Simulation summary

When Sr₂MgPt₄Sb₃ (P-4m2) is calculated with r²SCAN, the absorption of a small sphere in water (400 to 700 nm) is 23 μm²/μm³ and the absorption of a small sphere in water (700 to 1350 nm) is 8.5 μm²/μm³.

We ran r²SCAN on Mo₂RuSi (Immm) and found that its absorption of a small sphere in water (400 to 700 nm) is 7.8 μm²/μm³ and its absorption of a small sphere in water (700 to 1350 nm) is 4.1 μm²/μm³.